Within r2SCAN with independent particles and r2SCANh's gap, Ca7(CN2)3F8 (C2/m) (gap: own, wavelength: 589, thickness: 500) is found to have a spread in the absorption edge across light polarizations of 0.21 eV, an abs. coeff. (589 nm) of 0.00 per μm, a theoretical maximum solar cell efficiency for a film 500 nm thick of 0.0 %, an electronic contribution to the relative permittivity at the independent-particle level of 2.78 and a ν_d of 39.6.

Within r2SCAN with independent particles and HSE06's gap, IrAlSi6 (R-3) (gap: HSE06, wavelength: 633, thickness: 500) is found to have a spread in the absorption edge across light polarizations of 0.08 eV, an abs. coeff. (633 nm) of 8.52 per μm, a theoretical maximum solar cell efficiency for a film 500 nm thick of 15.7 % and an electronic contribution to the relative permittivity at the independent-particle level of 20.41.

Zn3Ge2Te5 (R3m) was studied in r2SCAN with independent particles and HSE06's gap, where its spread in the absorption edge across light polarizations equals 0.14 eV, its electronic contribution to the relative permittivity at the independent-particle level equals 13.88, its theoretical maximum solar cell efficiency for a film 30 nm thick equals 22.2 % and its abs. coeff. (589 nm) equals 24.72 per μm.

spinel CdSc2S4 was studied in r2SCAN+rVV10 with independent particles and HSE06's gap, where its spread in the absorption edge across light polarizations equals 0.00 eV, its electronic contribution to the relative permittivity at the independent-particle level equals 6.23, its theoretical maximum solar cell efficiency for a film 500 nm thick equals 15.7 % and its abs. coeff. (589 nm) equals 0.89 per μm.

Ba10ThTe24 (P422) was studied in r2SCAN+rVV10 with independent particles and HSE06's gap, where its spread in the absorption edge across light polarizations equals 0.06 eV, its electronic contribution to the relative permittivity at the independent-particle level equals 8.57, its theoretical maximum solar cell efficiency for a film 500 nm thick equals 8.9 % and its abs. coeff. (589 nm) equals 7.96 per μm.

Within r2SCAN+U with independent particles and HSE06's gap, iron monoxide (Ama2) (gap: HSE06, wavelength: 633, thickness: 200) is found to have a spread in the absorption edge across light polarizations of 0.13 eV, an abs. coeff. (633 nm) of 0.08 per μm, a theoretical maximum solar cell efficiency for a film 200 nm thick of 2.7 % and an electronic contribution to the relative permittivity at the independent-particle level of 4.32. In the lab, FeO (rocksalt, Fm-3m) shows an electronic permittivity of 9.6 (nonstoichiometric Fe1-xO, infrared).

AcZrNbO6 (P-31c) (gap: HSE06, wavelength: 589, thickness: 500) was studied in r2SCAN with independent particles and HSE06's gap, where its spread in the absorption edge across light polarizations equals 0.14 eV, its abs. coeff. (589 nm) equals 0.00 per μm, its theoretical maximum solar cell efficiency for a film 500 nm thick equals 0.0 %, its electronic contribution to the relative permittivity at the independent-particle level equals 4.02 and its ν_d equals 35.5.

Na2FeRhO4 (P2/m) (gap: HSE06, wavelength: 193, thickness: 500) was studied in r2SCAN+U with independent particles and HSE06's gap, where its spread in the absorption edge across light polarizations equals 1.04 eV, its abs. coeff. (193 nm) equals 88.45 per μm, its theoretical maximum solar cell efficiency for a film 500 nm thick equals 12.6 % and its electronic contribution to the relative permittivity at the independent-particle level equals 4.73.

CaYCrTcO6 (P21) was studied in r2SCAN+U with independent particles and r2SCAN+U's gap, where its spread in the absorption edge across light polarizations equals 0.11 eV, its electronic contribution to the relative permittivity at the independent-particle level equals 5.69, its abs. coeff. (589 nm) equals 0.00 per μm and its theoretical maximum solar cell efficiency for a film 30 nm thick equals 3.1 %.

HfZrCl8 (C2) (gap: HSE06, wavelength: 589, thickness: 500) was studied in r2SCAN+rVV10 with independent particles and HSE06's gap, where its spread in the absorption edge across light polarizations equals 0.06 eV, its abs. coeff. (589 nm) equals 0.00 per μm, its theoretical maximum solar cell efficiency for a film 500 nm thick equals 0.0 %, its electronic contribution to the relative permittivity at the independent-particle level equals 3.82 and its ν_d equals 23.9.

Within r2SCAN+U with independent particles and r2SCAN+U's gap, MgBeTi2V2O8 (C222_1) (gap: own, wavelength: 589, thickness: 30) is found to have a spread in the absorption edge across light polarizations of 0.03 eV, an abs. coeff. (589 nm) of 41.48 per μm, a theoretical maximum solar cell efficiency for a film 30 nm thick of 18.1 % and an electronic contribution to the relative permittivity at the independent-particle level of 7.11.

gadolinium nickelate (Pnma) (gap: HSE06, wavelength: 633, thickness: 200) was studied in r2SCAN+U with independent particles and HSE06's gap, where its spread in the absorption edge across light polarizations equals 0.06 eV, its abs. coeff. (633 nm) equals 47.28 per μm, its theoretical maximum solar cell efficiency for a film 200 nm thick equals 21.5 % and its electronic contribution to the relative permittivity at the independent-particle level equals 12.97.